formula; space group; functional; V/N [Å^3/atom]
ZnAu2SnS4; I-42m; r2SCAN meta-GGA; 22.6